First-principles data

Rb2InAlF6 in Fm-3m by r2SCAN+rVV10 -> mass density 4.21 g/cc, energy relative to competing phases 61 meV per atom, cohesive energy of the solid 4.51 eV per atom
hexagonal Ni3Pt3Zr2 in No. 187 by r2SCAN -> mass density 13.25 g/cc, energy relative to competing phases 36 meV per atom, cohesive energy of the solid 6.07 eV per atom, DOS(E_F) 0.19 per eV per atom
tetragonal Co4CsP3 in No. 123 by PBEsol -> mass density 6.02 g/cc, DOS(E_F) 0.50 per eV per atom
Na3HSe in Pm-3m by r2SCAN+rVV10 -> mass density 2.76 g/cc, cohesive energy of the solid 2.54 eV per atom